Computed values

crystal, space group, case, functional, remark, ⁶⁹Ga isotropic hyperfine coupling [MHz], anisotropic part (A∥ − a_iso)/2 of the ⁶⁹Ga hyperfine interaction [MHz]
wurtzite GaN, P63mc, "Mn on Ga's site next to a vacancy of N, charge +1, spin 2, about Cs symmetry, nucleus: Ga with 4 N at 1.94 to 1.98 Å, 3.19 Å from the atom with the most spin, mean of 2 alike", DD-PBE0 on HSE06 geometries, the isotropic part lacks core polarization, 17.1, 1.25